| Compound | Space group | Case | Functional | Remark | Result |
|---|---|---|---|---|---|
| ZrGeSb(001) | #129 | - | r2SCAN | on (001), O next to Zr, H to Sb | r2SCAN H$_{2}$O* dissociation barrier 1.09 eV; dissociative adsorption barrier of gas-phase H$_{2}$O (r2SCAN) 0.85 eV; r2SCAN energy of H$_{2}$O fragments coadsorbed on neighboring sites 0.28 eV; r²SCAN transition state energy for dissociative chemisorption of H$_{2}$O 0.85 eV |
| ZrTiN2 | P4/mmm | (110) surface | r2SCAN | - | work function Φ 2.25 eV |
| perovskite YVO$_{3}$ | #62 | - | r²SCAN+rVV10 | - | heat of formation -3.37 eV/atom |
| ZnInGaS4 | I-4 | (100) surface | r2SCAN | - | VBM depth below vacuum 6.52 eV |